DFT results

Q: What does r2SCAN+rVV10 give for Rb₃Sr₂NpS₆ (C2/m, no. 12)?
A: The mean electron effective mass is 5.00 m_e.

Q: What does r2SCAN+rVV10 give for Y₈PdTe₄Se₃ (R3̄m, no. 166) (remark: metallic, and in good metals electrons carry most of the heat)?
A: The bulk over shear modulus is 1.80, the longitudinal sound speed is 4.41 km/s, the transverse sound speed is 2.49 km/s, the mean sound speed is 2.77 km/s, the Debye temperature is 276 K and the minimum lattice thermal conductivity is 0.59 W/(m K).

Q: What does r²SCAN give for CrV₃Se₆ (P1̄, no. 2)?
A: The plasma frequency is 0.61 eV, the rms Fermi velocity is 1.18 ×10⁵ m/s, the resistivity times mean free path is 174 ×10⁻¹⁶ Ω m², the lowest plasma frequency is 0.45 eV, the highest plasma frequency is 0.78 eV and the resistivity times mean free path along best axis is 120 ×10⁻¹⁶ Ω m².

Q: What does r²SCAN give for FeRh5Pt6 (Immm)?
A: The nearest neighbours (Rh–Pt) is 2.69 Å, the nearest neighbours (Fe–Rh) is 2.70 Å, the nearest neighbours (Rh–Rh) is 2.70 Å and the nearest neighbours (Fe–Pt) is 2.71 Å.

Task: estimate the r2SCAN+SOC result for CsHICl (Pm, no. 6).
Answer: valence spin splitting 0.00 meV and conduction spin splitting 0.00 meV

Q: What does r2SCAN+SOC give for pyrochlore Sn₂Ta₂O₇?
A: The valence spin splitting is 0.00 meV, the valence spin splitting coefficient α is 0.00 eV Å, the conduction spin splitting is 0.00 meV and the conduction spin splitting coefficient α is 0.00 eV Å.

Q: What does r²SCAN give for Y₅Mg₄Au (P4/mmm, no. 123)?
A: The mean Bader basin volume (Y) is 21.9 Å³, the mean Bader basin volume (Mg) is 30.1 Å³ and the mean Bader basin volume (Au) is 36.1 Å³.

Q: What does r2SCAN+rVV10 give for C₁₄H₁₇ClN₂O₃ (P1̄, no. 2)?
A: The nearest neighbours (C–Cl) is 1.78 Å.

Task: estimate the r²SCAN result for Ba2Ag3Zn (Fmmm).
Answer: states at the Fermi level 0.68 per eV per atom

Q: What does r²SCAN give for FeRh₉Ir₂ (P4/mmm, no. 123)?
A: The mean Bader basin volume (Fe) is 10.0 Å³, the mean Bader basin volume (Rh) is 13.8 Å³ and the mean Bader basin volume (Ir) is 15.2 Å³.

Task: estimate the r2SCAN+rVV10 result for AgIr4Te8 (F-43m).
Answer: bulk modulus 59 GPa

Q: What does r2SCAN+rVV10 give for MgTcBr6 (P-31m)?
A: The Curie Weiss temperature is -69 K.